Simulation summary

[ωB97M-V//r2SCAN+rVV10] α-cristobalite SiO₂(101) with single silanols (one OH per surface Si) at 4.9 per nm², reaction O-Hf(NEt2)3* + NH3 → O-Hf(NH2)(NEt2)2* + HNEt2 (co-reactant's ligand exchange; following O-H* + Hf(NEt2)4 → O-Hf(NEt2)3* + HNEt2; the grafted Hf is bonded to one O and one OH of the surface), 1.63 nm² cell (remark: r2SCAN+rVV10 missed its lab check on barriers; a higher saddle may lie on the way; a lower path may exist): activation energy from the adsorbed state = 1.21 eV, apparent barrier referenced to separated reactants = 0.55 eV, reverse reaction barrier relative to the adsorbed product state = 0.66 eV